Calculated properties

monoclinic Cd5InHg2Zn4S12 (Cm, #8), near configuration by HSE06 => computed energy gap between occupied and unoccupied states 0.000 eV
monoclinic Ga7NP3As3 (Cm, #8), Si replacing P (site 2 of 3), on 1 of 9 sublattice sites by AM05 => computed energy gap between occupied and unoccupied states 0.000 eV
trigonal ZrSnPtS6 (P3m1, #156), Sb replacing S (site 2 of 6), on 1 of 24 sublattice sites by LDA => computed energy gap between occupied and unoccupied states 0.000 eV
PbSnSe2 (P-1), As substituting for Se (next to 2 Pb and 4 Sn), 1 in 12 by HSE06 => computed energy gap between occupied and unoccupied states 0.000 eV
trigonal SrRhO6I (P312, #149), neutral F at an interstitial site, 27-atom supercell by DD-RSH-CAM => computed energy gap between occupied and unoccupied states 2.273 eV, total magnetization of the cell 1 μ_B, largest on-site spin moment 0.530 μ_B
orthorhombic Ag3PSe4 (Pmn21, #31), vanadium replacing Ag (site 1 of 2), 16.7% V doping by LDA => computed energy gap between occupied and unoccupied states 0.123 eV
In4Ga2As3Sb3 (P3m1), neutral Sb vacancy (site 2 of 3), 36-atom cell by r2SCAN0 (remark: doubtful: the moment doesn't fit the electron count, so bands are partly filled on this k-mesh) => computed energy gap between occupied and unoccupied states 0.000 eV, total magnetization of the cell 1.5 μ_B, largest on-site spin moment 0.183 μ_B, computed width of the largest electronic gap close to E_F 0.563 eV
monoclinic VOF2 (P21/c, #14), N replacing O, on 1 of 8 sublattice sites by r2SCAN0 => computed energy gap between occupied and unoccupied states 4.466 eV, total magnetization of the cell 7 μ_B, largest on-site spin moment 0.838 μ_B
zinc-blende InSb (F-43m, #216), Ge replacing In, on 1 of 16 sublattice sites by SCAN => computed energy gap between occupied and unoccupied states 0.000 eV
ZnMoO4 (P2/c), As substituting for Zn, 1 in 4 by r2SCAN => computed energy gap between occupied and unoccupied states 0.421 eV
alpha-UH2O4, Np replacing U, on 1 of 8 sublattice sites by HSE06 => computed energy gap between occupied and unoccupied states 3.427 eV, total magnetization of the cell 1 μ_B, largest on-site spin moment 1.126 μ_B
alpha-TeVO4 by r2SCAN => computed energy gap between occupied and unoccupied states 0.972 eV